Formula; Symmetry; Method; Energy of formation [eV per atom]
K2AuPuO6; I4/mmm; r2SCAN+U; -1.76
ZrNb4Mo5; P4/mmm; DFT (r2SCAN); -0.08
FrU(PO4)2; P-3m1; r2SCAN+U; -2.83
Na4ReO5; P-1; DFT (r2SCAN); -1.88
Tl4Nb2O7; P-3m1; r2SCAN+rVV10; -1.93
Zr3CTe; Cmcm; DFT (r2SCAN); -0.90
Na3Tm2ScO6; C2/m; DFT (r2SCAN); -3.13
Zr8Ga4CN3; P-3m1; DFT (r2SCAN); -1.16
Sr3Zn2Ge3; Cmcm; DFT (r2SCAN); -0.57
KNaCuP; P21/m; DFT (r2SCAN); -0.44
Cs3InI4; Cmmm; r2SCAN+rVV10; -1.42
TiNi12Zn3; P4/mmm; DFT (r2SCAN); -0.20
CmO(OH); P2_1/m; DFT (r2SCAN); -2.65
Tb5Tl3; P63/mcm; DFT (r2SCAN); -0.45
Ta2NbW; P4/mmm; DFT (r2SCAN); -0.04
CeAc2CuS5; Cmc2_1; DFT (r2SCAN); -2.13
Ce2Br3Cl2; C2/m; r2SCAN+U; -2.35
SrMgGe; P4/nmm; DFT (r2SCAN); -0.64
CaAg4Zn; Pmma; DFT (r2SCAN); -0.13
C16H6O10Ti2; I4122; r2SCAN+rVV10; -0.88
BaIrInSn; R3m; DFT (r2SCAN); -0.47
Ba4Pd5As5; Cmcm; DFT (r2SCAN); -1.00
ZrAuZn; Immm; DFT (r2SCAN); -0.52
Ba2CaGa2; R-3m; DFT (r2SCAN); -0.37